First-principles data

At the SevenNet-0+D3(BJ) (machine-learned potential) level, the Ce_La defect (19-fold site) in La2Ti2SiO9 in C2/m (1 out of 4) shows a ΔE_sub of 0.50 eV.